Computed values

With transition-state theory on r2SCAN+rVV10, we obtain for the reaction F* + MoOCl4 → Cl* + MoOFCl3 on a-SiO$_{2}$ surface covered with fluorine at 4.1 atoms/nm² (1.45 nm² surface unit cell, gas-phase pressure of 10 Pa) (remark: this method missed its lab check on sticking probabilities; a higher saddle may lie on the way; one patch of a glass that a learned potential made; the slab has a lower form) a log10 of the net rate per site in s⁻¹ at 150 °C, for this reaction in the absence of competing ones of -8.7, a log10 of the net rate per site in s⁻¹ at 250 °C, for this reaction in the absence of competing ones of -7.2, a log10 of the net rate per site in s⁻¹ at 350 °C, for this reaction in the absence of competing ones of -6.2 and a log10 of the net rate per site in s⁻¹ at 450 °C, for this reaction in the absence of competing ones of -5.5.